Calculated properties

Within HSE06 hybrid DFT, the (11-20) surface of Si2GeSn [R3m] (8.2 Å film, hydrogen-capped) is found to have an electron affinity (EA) of 3.13 eV. the PtK2H4 (100) surface [I4/mmm, No. 139] (8.5 Å film) was studied in DFT (PBEsol), where its electron affinity (EA) equals 2.35 eV. A substitutional antimony impurity at the germanium site (Sb(Ge)) (site 6 of 6) in Ge3Si2 [Cm, No. 8] (1 in 18) was studied in DFT (PBEsol), where its energy of substitution equals 0.94 eV. the NiPtFe2 (110) surface [Pmmm, No. 47] (4.2 Å film) was studied in EAM (force field), where its surface energy γ equals 2.13 J/m^2. A two-dimensional (2D) nanosheet of FeOCl-type hafnium nitride chloride (1 layer) was studied in optB88-vdW, where its cleavage energy E_cl equals 0.32 J/m^2. Within RPBE, the ZnMgSe2 (11-20) surface [R3m, No. 160] (4.0 Å film) is found to have an E_vac − E_VBM of 6.13 eV. A substitutional nitrogen impurity at the oxygen site (N(O)) (next to 1 Al and 1 Ta) in TaAlPb2O6 [P4/mmm, No. 123] (1 in 18) was studied in DFT (PBE), where its unit-cell parameter a equals 3.973 Å, its unit-cell edge length c equals 7.987 Å, its average of the 2 shortest interatomic distances from the doping site equals 2.026 Å and its lattice volume change on a per-atom basis equals 0.308 %. Within HSE06 hybrid DFT, PtPd3S4 [Fmmm, No. 69] (remark: doubtful) is found to have a computed energy gap of 0.82 eV. the W2Ti (11-20) surface [P-3m1, No. 164] (6.7 Å film) was studied in DFT (PBE), where its work function equals 4.73 eV. A two-dimensional (2D) nanosheet of TiHf2S3Se3 [Cm, No. 8] (2 layers) was studied in rev-vdW-DF2, where its E_vac − E_VBM equals 5.76 eV. Within DFT (PBEsol), the HgMgO2 (11-20) surface [P3m1, No. 156] (5.1 Å film) is found to have an electron affinity (EA) of 4.23 eV. the WNb (001) surface [P21/m, No. 11] (5.3 Å film) was studied in PET-MAD-S 1.6 (machine-learned potential), where its surface energy γ equals 2.91 J/m^2.